DFT results

At the ωB97M-V//ωB97X-D3(BJ) level, gaseous ReO(OMe) (name: methoxooxorhenium) (remark: the singlet is spin-contaminated, so the true gap is probably about twice this) shows an electronic energy difference (singlet minus triplet) of 0.37 eV.
According to B2GP-PLYP-D3(BJ)//ωB97X-D3(BJ), gaseous MoCpH(CO)2 (name: dicarbonyl(cyclopentadienyl)hydridomolybdenum) (remark: a ground state's spin is unsure) has an electronic energy difference (triplet minus singlet) of 0.32 eV.
According to LDA, GaN (wurtzite), In content 16.7% of cation sites ((0001)-oriented film at -2% biaxial strain, single Ga40In8N48 special quasirandom structure, monodomain) (remark: the same calculation in r2SCAN+rVV10 missed its lab check) has a piezoelectric charge constant d33,f of a clamped film, perpendicular to the film plane of 1.66 pm/V.
At the CCSD(T) with measured sublimation enthalpies and rev-vdW-DF2's formation energy of the solid level, the overall reaction Ni(CH2CHCH2)2(g) + 2 SiH3N(CH3)2(g) = NiSi2(s) + 2 CH3NCH2(g) + 3 C2H2(g) + 6 H2(g) shows a ΔHr at 298 K of 6.48 eV.
According to scalar-relativistic CCSD(T), a pair of neutral S atoms in vacuum (lowest state found, E(AB) − E(A) − E(B)) (remark: not checked against measurements) has an energy relative to the separated atoms at R = 0.45 Å of 873.1 eV, an energy relative to the separated atoms at R = 0.5 Å of 646.8 eV, an energy relative to the separated atoms at R = 0.6 Å of 380.7 eV, an energy relative to the separated atoms at R = 0.7 Å of 242.1 eV, an energy relative to the separated atoms at R = 0.8 Å of 162.2 eV and an energy relative to the separated atoms at R = 0.9 Å of 108.4 eV.
According to r2SCAN-D4//PBE0-D3(BJ), the gas-phase reaction Al(guan)3 → Al(guan)2 + guan (guan: N,N'-diisopropyl-2-dimethylamidoguanidinato) (remark: not checked against measurements) has a bond strength as the dissociation enthalpy at T = 298 K of 396.9 kJ mol⁻¹.
At the transition-state theory on HSE06-D3(BJ)//r2SCAN+rVV10 level, the reaction O-H* + MoO2Cl2 → O-MoO2Cl* + HCl at a full inhibitor layer of butanethiol (bound by BuSH + OH* → C4H9S* + H2O; 4.1 per nm²), less one molecule per cell, on amorphous MoO3 with 4.1 OH per nm² (a model of molybdenum's native oxide) (1.46 nm² cell, gas at 10 Pa) (remark: not checked against measurements; one patch of a glass that a learned potential made; with estimated vibrations) shows an activation energy of the reaction from the adsorbed state, from the local Arrhenius slope at 400 °C of 0.96 eV, a common logarithm of the forward reaction rate coefficient (per second, from the adsorbed state) at 400 °C of 6.0, a log10 kr (reverse reaction, kr in s⁻¹) at 400 °C of 12.8 and a log10 γ (γ = reaction probability per collision) at 400 °C of -3.9.
According to r2SCAN+rVV10, a vacancy of Te beside a vacancy of Te across the layer in free-standing monolayer 2H-MoTe2 (remark: such values missed their lab check) has a charge-state transition level (0/-) referenced to the VBM of 1.03 eV, a charge-state transition level (0/-) under the CBM of 0.15 eV, a defect level ε(0/-1) with respect to the vacuum level of -4.05 eV, a charge-state transition level (-/2-) referenced to the VBM of 1.62 eV, a charge-state transition level (-/2-) under the CBM of -0.44 eV and a defect level ε(-1/-2) with respect to the vacuum level of -3.46 eV.
At the HSE06 on r2SCAN geometries level, an O atom (neighbours Ga at 1.90 Å (which has 4 O), Ga at 1.93 Å (5 O), In at 2.06 Å (4 O); 2.32 Å from the defect) at an O vacancy (charge +2; the missing O was bonded to 1 In, 1 Ga and 1 Zn; nearest metals Ga at 2.1 Å, In at 2.4 Å, Zn at 2.4 Å, Zn at 2.8 Å and In at 3.2 Å) in low-density a-InGaZnO4 (ρ = 5.24 g/cm³) (remark: such values missed their lab check; a learned potential made the glass) shows a nuclear quadrupole coupling constant C_Q of ¹⁷O of 6.51 MHz and an asymmetry ηQ of the quadrupole coupling tensor of 0.05.
According to r²SCAN, a Ga atom (neighbours O at 1.82, 1.84, 1.84 and 1.86 Å; nearest metal Zn at 2.99 Å; 4.49 Å from the defect) at an O vacancy (charge +1; the missing O was bonded to 2 Ga and 2 Zn; nearest metals Zn at 1.6 Å, Ga at 1.8 Å, Ga at 2.3 Å, Zn at 2.4 Å and Ga at 3.4 Å) in In-Ga-Zn oxide (amorphous, 1:3:2 metal atomic ratio) (remark: a learned potential made the glass; this form is never the stable one in HSE06) has a s-projected atomic spin population (PAW sphere) of 0.003 electrons, a p-orbital spin population in the atom's PAW sphere of 0.003 electrons and a d-orbital spin population in the atom's PAW sphere of 0.001 electrons.
At the HSE06 on r2SCAN+rVV10 geometries level, an interstitial O at the 180° domain wall on (010) in polar orthorhombic (Pca21) Hf0.5Zr0.5O2 (cations ordered in alternating (001) layers, Pbca-type wall reversing the tetragonal pattern but keeping polar-layer registry, q = -2 defect on the (0, 0, 0.5) site of the paraelectric parent cell, one per 53 Å² of wall, switching path with O going through the cation plane) (remark: not checked against measurements) shows an intrinsic domain-wall motion barrier (no defect) for the same wall area of 0.849 eV.
At the rev-vdW-DF2//r2SCAN+rVV10 level, the reaction Al(OCH3)2* + F* + CH3OH(g) → Al(OCH3)3* + HF(g) at a top Al atom (originally bonded to 3 O and 3 F) on fluorinated α-Al2O3(0001), with 15.3 F per nm² (1.37 nm² cell) (remark: not checked against measurements; a state may be metastable) shows a ΔE_uptake of the ligand of 0.47 eV.
At the r²SCAN level, migration of the Sn_Si–V_Si pair in diamond cubic Si [Fd-3m] (path: the lowest for long-range travel, charge -1) shows a migration barrier Em of 1.45 eV.
According to HSE06 on r2SCAN geometries, a Zn atom (bonded to 5 O at 1.93 to 2.45 Å) in In-Ga-Zn oxide (amorphous, 2:1:1 metal atomic ratio) (quenched structure 4, no defects) (remark: such values missed their lab check; a learned potential made the glass) has a zinc-67 quadrupolar coupling C_Q of -21.8 MHz.
At the transition-state theory on rev-vdW-DF2//r2SCAN+rVV10 level, H2 adsorbed on methylated amorphous SiO2 (a model of SiOCH), with 2.8 Si-CH3 and 1.4 OH per nm², carrying the product of O-H* + Ru(tmm)(CO)3 → O-Ru(CO)3(tmm·H)* (at a gas pressure of 10 Pa, in a 1.45 nm² simulation cell) (remark: not checked against measurements; one patch of a glass that a learned potential made; the precursor's own reaction is doubtful; the slab may have a lower form) shows a log10(θ) at adsorption-desorption equilibrium for the intact molecule, 250 °C, reactions ignored of -7.6.
At the r²SCAN level, an In atom (neighbours O at 2.08, 2.13, 2.14, 2.25, 2.27 and 2.33 Å; nearest metal Ga at 3.18 Å; 4.26 Å from the defect) at an O vacancy holding one H (charge 0; as H on metal; the missing O was bonded to 1 In and 2 Ga; nearest metals In at 1.8 Å, Ga at 1.9 Å, Ga at 2.4 Å, Zn at 2.8 Å and In at 3.0 Å) in In-Ga-Zn oxide (amorphous, 2:3:1 metal atomic ratio) (remark: not checked against measurements; a learned potential made the glass; this method's Ga and In couplings were 30 to 70% too small in two measured radicals; the isotropic part lacks core polarization; this form is never the stable one in HSE06) shows a ¹¹⁵In isotropic hyperfine coupling constant of 69.3 MHz, a ¹¹⁵In hyperfine coupling tensor principal component (smallest in magnitude) of 67.1 MHz, a principal ¹¹⁵In hyperfine coupling constant of intermediate magnitude of 67.2 MHz and a ¹¹⁵In A-tensor principal value (largest by absolute value) of 73.5 MHz.